Formula; Symmetry; Case; Theory; Remark; Result
HfTa2P; Cmcm; interstitial He; DFT (r2SCAN); in a cell of 24 atoms; "E_b of one added He atom -3.70 eV; change in cell volume induced by one extra helium atom 5.1 Å3"
Th₇Co₄Ge₂Si₇; Cmmm; He interstitial (Heᵢ); DFT (r2SCAN); -; "E_b of one added He atom -1.23 eV; change in cell volume induced by one extra helium atom 5.2 Å3; M_tot(host cell + one He atom) − M_tot(host cell) -0.03 μ_B"
Lu2Re3Al; P63/mmc; interstitial He; DFT (r2SCAN); in a cell of 12 atoms; "E_b of one added He atom -2.92 eV; change in cell volume induced by one extra helium atom 5.7 Å3"
Zr₈AgAl₂Pb₄N₄; Pm; He interstitial (Heᵢ); DFT (r2SCAN); -; "E_b of one added He atom -0.43 eV; change in cell volume induced by one extra helium atom 6.8 Å3; M_tot(host cell + one He atom) − M_tot(host cell) 0.00 μ_B"
Zr6C5; C2/m; interstitial He; DFT (r2SCAN); -; "E_b of one added He atom -2.15 eV; change in cell volume induced by one extra helium atom 4.0 Å3; M_tot(host cell + one He atom) − M_tot(host cell) 0.00 μ_B"
Zr₆Cu₃P₈; R3̄m; He interstitial (Heᵢ); DFT (r2SCAN); -; "E_b of one added He atom -1.30 eV; change in cell volume induced by one extra helium atom 4.8 Å3; M_tot(host cell + one He atom) − M_tot(host cell) 0.00 μ_B"
Nb₄MoO₁₃; P1; He interstitial (Heᵢ); DFT (r2SCAN); -; "E_b of one added He atom -0.42 eV; change in cell volume induced by one extra helium atom 0.9 Å3; M_tot(host cell + one He atom) − M_tot(host cell) 0.00 μ_B"
Y2Zr3Ta2C6; R-3m; interstitial He; DFT (r2SCAN); -; "E_b of one added He atom -1.42 eV; change in cell volume induced by one extra helium atom 3.8 Å3; M_tot(host cell + one He atom) − M_tot(host cell) 1.31 μ_B"
Y₄Sc₃S₈; R3̄m; He interstitial (Heᵢ); DFT (r2SCAN); -; "E_b of one added He atom -0.42 eV; change in cell volume induced by one extra helium atom 5.4 Å3; M_tot(host cell + one He atom) − M_tot(host cell) 0.00 μ_B"
RbLaZr7O16; R3; interstitial He; DFT (r2SCAN); in a cell of 25 atoms; "E_b of one added He atom -0.86 eV; change in cell volume induced by one extra helium atom 2.2 Å3"
niobium monoxide; Pm3̄m; He interstitial (Heᵢ); DFT (r2SCAN); in a cell of 12 atoms; "E_b of one added He atom -1.09 eV; change in cell volume induced by one extra helium atom 1.7 Å3"
LuIr3Ge2; Imma; interstitial He; DFT (LDA); -; "E_b of one added He atom -1.10 eV; change in cell volume induced by one extra helium atom 1.5 Å3; M_tot(host cell + one He atom) − M_tot(host cell) 0.00 μ_B"
Y₂ZrN₃; P3̄m1; He interstitial (Heᵢ); DFT (r2SCAN); -; "E_b of one added He atom -2.69 eV; change in cell volume induced by one extra helium atom 4.2 Å3; M_tot(host cell + one He atom) − M_tot(host cell) 0.00 μ_B"
MgSc₂O₄; Fd3̄m; He interstitial (Heᵢ); DFT-PBEsol; -; "E_b of one added He atom -0.93 eV; change in cell volume induced by one extra helium atom 2.7 Å3; M_tot(host cell + one He atom) − M_tot(host cell) 0.00 μ_B"
Al2TiO5; Amm2; interstitial He; DFT (r2SCAN); -; "E_b of one added He atom -0.59 eV; change in cell volume induced by one extra helium atom 1.4 Å3; M_tot(host cell + one He atom) − M_tot(host cell) 0.00 μ_B"
BaZr₄N₆; C2/c; He interstitial (Heᵢ); DFT (r2SCAN); -; "E_b of one added He atom -0.14 eV; change in cell volume induced by one extra helium atom 0.6 Å3; M_tot(host cell + one He atom) − M_tot(host cell) 0.00 μ_B"